Computed values

* ScBN2 (P3m1): rev-vdW-DF2 (remark: doubtful) calculated band gap 2.27 eV
* ZrPtS4 (P2/m), +1.6% biaxial strain in the (100) plane: PBE+D3(BJ) calculated band gap 0.52 eV
* Ba₂TiSnO₆ (P4/mmm), +2% isotropic strain within the (001) plane: PBEsol0 calculated band gap 3.94 eV
* ordered Ge₀.₅Si₂.₅N₄ (Pm), -1% isotropic strain within the (001) plane: DFT-PBEsol calculated band gap 4.12 eV
* In₄O₄TeSe (Cmmm): LAK calculated band gap 0.00 eV
* Zn2Sc3AlO8 (R-3m), +1% biaxial strain in the (0001) plane: DFT-PBEsol calculated band gap 3.06 eV
* MgGeO₂ (C2/m): HSE06@PBE calculated band gap 3.45 eV
* ordered Sn₀.₅Si₀.₅O₂ (Pmma), P = 3 GPa: HSE06@PBE calculated band gap 4.42 eV
* TiTa (P3̄m1): PBE+SOC calculated band gap 0.00 eV
* Ga4Cl7 (R-3m): HSE06@PBE calculated band gap 3.98 eV
* ordered AgZn₀.₅Hg₀.₅AsS₃ (P1): r2SCAN+D3(BJ) calculated band gap 1.77 eV
* ordered AlAs₀.₅Sb₀.₅ (R3m): HSE06@PBE calculated band gap 1.19 eV
* wolframite-type scandium orthotantalate, -1.5% isotropic strain within the (001) plane: hybrid DFT (HSE06) calculated band gap 5.84 eV
* Mg5In (P-62m), +1.5% uniaxial strain along [0001], other dimensions held: DFT-PBE calculated band gap 0.00 eV
* Mn5Si3-type Zr₅Si₃ (P6₃/mcm): LAK calculated band gap 0.00 eV; vs experiment: band gap 0 eV (a metal, no gap)
* iron(II) chloride (FeCl₂) (C2/m), -1.5% isotropic strain within the (001) plane: rev-vdW-DF2 (remark: not the ground state) calculated band gap 0.00 eV